Simulation summary

[r2SCAN meta-GGA] RhSb (Pnma): net moment = 0.00 μB per atom
[r2SCAN+DMFT at 600 K with a fixed double counting] tetragonal P1 Tc3 (#121): magnetic ions' share of the states at the poorer edge of the gap by DMFT, taken as 0 if there is no gap or a wide band sets it = 0.00 %
[HSE06 hybrid DFT] Mg2ZnWO6 (R3): theoretical band gap = 4.65 eV
[r2SCAN+rVV10] CuAlTeS (Cc): volume = 22.2 Å³ per atom
[r2SCAN meta-GGA] monoclinic Pt1 V5 (#12): net moment = 0.00 μB per atom
[r2SCAN meta-GGA] cubic Ac1 B6 (#221): bulk modulus = 179 GPa
[r2SCAN+rVV10] triclinic CoC₂PO₄NH₆ (#2): shear modulus = 18 GPa, Young's modulus = 45 GPa
[Boltzmann equation in PET-MAD, on a structure that the potential relaxed and DFT didn't] trigonal Hg1 O6 Pd1 Te1 (#163), temperature: 300: mean lattice thermal conductivity at 300 K by the Boltzmann equation in a learned potential = 4.91 W/(m K), lattice thermal conductivity in its best direction at 300 K by the Boltzmann equation in a learned potential = 5.98 W/(m K), lattice thermal conductivity in its worst direction at 300 K by the Boltzmann equation in a learned potential = 2.76 W/(m K), ratio of the best direction's lattice thermal conductivity to the worst's at 300 K by the Boltzmann equation in a learned potential = 2.16, mean lattice thermal conductivity with one isotope of each element at 300 K by the Boltzmann equation in a learned potential = 4.96 W/(m K), mean width of the phonons, as a share of their frequency, at 300 K by the Boltzmann equation in a learned potential = 1.30 %
[r2SCAN meta-GGA] trigonal silver(I) arsenate (#164): density = 6.53 g/cm³, energy above competing phases = 21 meV/atom, cohesive energy = 3.59 eV/atom [experiment: Ag3AsO4 (phase not stated): density = 6.657 g/cm³ (298 K, cubic)]
[HSE06+D3] Sr2CdAs2 (Cmc21): net moment = 0.00 μB per atom
[r2SCAN meta-GGA] Sc2FeIr5B2 (P4/mbm): energy of formation = -0.81 eV per atom
[r2SCAN+rVV10] monoclinic Cs2 Mg2 Te3 (#12): net moment = 0.00 μB per atom
[r2SCAN+U+rVV10] triclinic Co9 Fe1 O20 (#2): net moment = 0.00 μB per atom
[r2SCAN+rVV10] orthorhombic Cl1 I1 Sr1 (#62): density = 3.90 g/cm³, energy above competing phases = 72 meV/atom, cohesive energy = 3.97 eV/atom [experiment: Cl1 I1 Sr1 (phase not stated): density = 4.1 g/cm³ (Eu2+-doped)]
[the RPA on formation and cohesion (on r2SCAN's orbitals)] tetragonal Hf5 Mn1 Ru4 (#123) (remark: from α-Mn): formation energy by the RPA = -0.69 eV per atom
[r2SCAN meta-GGA] tetragonal Cd1 Zn2 Zr2 (#127): theoretical band gap = 0.00 eV